ZrSi₃C₂Ge₂ (P3m1, No. 156)
functional: MACE-MPA-0 (machine-learned potential)
elastic stiffness constant C11: 191.4 GPa
elastic stiffness constant C12: 79.97 GPa
elastic stiffness constant C13: 71.09 GPa
elastic stiffness constant C33: 231.6 GPa
elastic stiffness constant C44: -5.56 GPa

K₅AgTe₃ (P6̄2m, No. 189)
functional: DFT-PBEsol
elastic stiffness constant C11: 22.99 GPa
elastic stiffness constant C12: 19.16 GPa
elastic stiffness constant C13: 0.10 GPa
elastic stiffness constant C33: 19.38 GPa
elastic stiffness constant C44: -3.89 GPa

Ir₂NiGe₂Si (P3m1, No. 156)
functional: MACE-MPA-0 (machine-learned potential)
elastic stiffness constant C11: 208.4 GPa
elastic stiffness constant C12: 167.6 GPa
elastic stiffness constant C13: 66.04 GPa
elastic stiffness constant C33: 82.29 GPa
elastic stiffness constant C44: -84.77 GPa

Ni4AuCuSn2 (R-3m)
functional: PET-OMat-S (machine-learned potential)
elastic stiffness constant C11: 228.2 GPa
elastic stiffness constant C12: 119.8 GPa
elastic stiffness constant C13: 99.84 GPa
elastic stiffness constant C33: 228.3 GPa
elastic stiffness constant C44: 23.95 GPa

Mn₂FeCo (P4/mmm, No. 123)
functional: SevenNet-l3i5 (machine-learned potential)
remark: doubtful: it relaxed to a cell whose proportions differ from the given one's by over 8%
elastic stiffness constant C11: 175.7 GPa
elastic stiffness constant C12: 244.7 GPa
elastic stiffness constant C13: 215.4 GPa
elastic stiffness constant C33: 364.2 GPa
elastic stiffness constant C44: 159.5 GPa

Ti (Im3̄m, No. 229)
functional: GFN1-xTB (tight binding)
remark: doubtful: the cell is unstable against strain in DFT
elastic stiffness constant C11: 107.3 GPa
elastic stiffness constant C12: 152.7 GPa
elastic stiffness constant C44: 93.87 GPa

LiCuF₂ (P4/mmm, No. 123)
functional: SevenNet-l3i5 (machine-learned potential)
remark: doubtful: it relaxed to a cell whose proportions differ from the given one's by over 8%
elastic stiffness constant C11: 92.20 GPa
elastic stiffness constant C12: 68.61 GPa
elastic stiffness constant C13: 79.39 GPa
elastic stiffness constant C33: 110.8 GPa
elastic stiffness constant C44: 18.87 GPa

Nb₃Ge (Pm3̄m, No. 221)
functional: DFT-PBEsol
remark: doubtful: the cell is unstable against strain in DFT
elastic stiffness constant C11: 144.6 GPa
elastic stiffness constant C12: 205.7 GPa
elastic stiffness constant C44: 86.77 GPa